Simulation summary

DFT (r2SCAN) predicts that the (213) surface of TiZnSb2 (space group I-42d) (remark: may be polar) has a surface energy of 0.2 J/m².